rVV10 run on V2ReMoS8 in Pmm2, No. 25, neutral interstitial H atom, 24 atoms per supercell finished: N(E) within ~0.4 eV of EF = 0.194 states/eV per atom
GFN1-xTB (tight binding) run on SnGe11 in Pmm2 finished: N(E) within ~0.4 eV of EF = 0.070 states/eV per atom
HSE run on TaNb2VN4 in P3m1, No. 156, neutral vacant vanadium site, 32 atoms per supercell finished: N(E) within ~0.4 eV of EF = 0.172 states/eV per atom, spin polarisation of the electronic states near the Fermi level = 15.07 %, total magnetic moment per cell = 1.903 μB, maximum spin magnetic moment on a single atom = 0.771 μB
WC run on NbSe5, Te substituting for Se (next to 1 Nb and 2 Se) in a sheet, 1 in 30 finished: N(E) within ~0.4 eV of EF = 0.300 states/eV per atom
optB86b-vdW run on SrMg2PtIn in I4mm, No. 107 finished: N(E) within ~0.4 eV of EF = 0.534 states/eV per atom
r²SCAN run on Ru7Co3 in P-6m2, Mn substituting for Co (site 1 of 2), 16.7% Mn finished: N(E) within ~0.4 eV of EF = 0.845 states/eV per atom, spin polarisation of the electronic states near the Fermi level = -9.00 %, maximum spin magnetic moment on a single atom = 3.373 μB
WC run on La2Pt3NiGa4 in P-4m2, No. 115, neutral Ni antisite on the Pt site (4-fold site), 30 atoms per supercell finished: N(E) within ~0.4 eV of EF = 0.702 states/eV per atom
HSE12s run on NbIrZn in P-62m, No. 189, Mg substitutional on Zn, on 1 of 9 sublattice sites finished: N(E) within ~0.4 eV of EF = 0.607 states/eV per atom
r²SCAN run on Sc5Hf3N8 in R-3m, P substituting for N (next to 3 Hf and 3 Sc), 1 in 16 finished: N(E) within ~0.4 eV of EF = 0.193 states/eV per atom
MVS run on Mg5Ag6Al in C2/m, No. 12, neutral Mg antisite on the Ag site (next to 6 Ag, 2 Al and 6 Mg), 24 atoms per supercell finished: N(E) within ~0.4 eV of EF = 0.257 states/eV per atom
MVS run on Y2Cu6Al in P-3m1, No. 164 finished: N(E) within ~0.4 eV of EF = 0.455 states/eV per atom
GGA-PBEsol run on RuCo2CuAl4 in P4/mmm, No. 123 finished: N(E) within ~0.4 eV of EF = 0.365 states/eV per atom
r²SCAN run on Co2NiCuAl4 in P4/mmm, neutral Ni vacancy, 32-atom cell finished: N(E) within ~0.4 eV of EF = 0.346 states/eV per atom, spin polarisation of the electronic states near the Fermi level = -7.30 %, maximum spin magnetic moment on a single atom = 1.144 μB
HSE06+D3(BJ) run on TiOBr (titanium(III) oxybromide) in Pmmn, No. 59, Se substitutional on Br, on 1 of 8 sublattice sites (remark: doubtful: the cells may differ in a second way, such as a distortion that only some of them made, so their differences needn't come from the stated change) finished: N(E) within ~0.4 eV of EF = 0.173 states/eV per atom
OFR2 run on TiRhCo2 in P4/mmm, No. 123 finished: N(E) within ~0.4 eV of EF = 1.236 states/eV per atom
r²SCAN+SOC run on BaRhPt2Ga4 in R-3m, No. 166, neutral vacant Ga site (13-fold site), 32 atoms per supercell finished: N(E) within ~0.4 eV of EF = 0.402 states/eV per atom
vdW-DF-cx run on Ti3NiS6 in R-3, No. 148, Pt substitutional on Ti (site 2 of 2), 8.33% Pt-doped finished: N(E) within ~0.4 eV of EF = 0.525 states/eV per atom
r²SCAN+SOC run on SnGe4Si9 in R3m, neutral Si-on-Ge antisite (next to 1 Si and 3 Sn), 42-atom cell finished: N(E) within ~0.4 eV of EF = 0.063 states/eV per atom
GGA-PBEsol run on HfCo6As4 in P-6m2, No. 187, neutral vacant As site (9-fold site), 33 atoms per supercell finished: N(E) within ~0.4 eV of EF = 0.813 states/eV per atom, spin polarisation of the electronic states near the Fermi level = -2.26 %, total magnetic moment per cell = 1.561 μB, maximum spin magnetic moment on a single atom = 0.307 μB
r²SCAN run on TiPd2Zn in I4/mmm, No. 139, Cd substitutional on Zn, 20% Cd-doped (remark: doubtful: the average over energy may be far from the value at the Fermi level itself, and can even change the other way) finished: N(E) within ~0.4 eV of EF = 0.730 states/eV per atom
WC run on VMoNi14 in Imm2, No. 44 finished: N(E) within ~0.4 eV of EF = 1.519 states/eV per atom
HSE run on AlB2-type yttrium diboride finished: N(E) within ~0.4 eV of EF = 0.232 states/eV per atom
r²SCAN run on Rh2Pd13 in P-1, No. 2 (remark: doubtful: the run may have ended in a false, metastable or unconverged electronic or spin state) finished: N(E) within ~0.4 eV of EF = 1.623 states/eV per atom
r²SCAN+SOC run on Au2CuSn in R3m, No. 160, Zn substitutional on Au (11-fold site), 3.85% Zn-doped (remark: doubtful) finished: N(E) within ~0.4 eV of EF = 0.286 states/eV per atom